Sn2P2Se6 (tin selenohypodiphosphate) (space group P2_1/c) was studied in r²SCAN, where its density equals 4.75 g cm⁻³, its decomposition energy (negative if stable) equals 12 meV/atom and its cohesive energy per atom equals 3.13 eV atom⁻¹. Experimentally, it has a density of 5.056 g/cm³ (single crystal, calculated from X-ray cell).